Cr₉Ru₄ (R-3m) by r²SCAN => mean Cr Bader volume 10.7 Å³, mean Ru Bader volume 16.5 Å³
Mg₂AuGa₈ (P4/mmm) by r²SCAN => mean Mg Bader volume 6.3 Å³, mean Au Bader volume 23.9 Å³, mean Ga Bader volume 20.5 Å³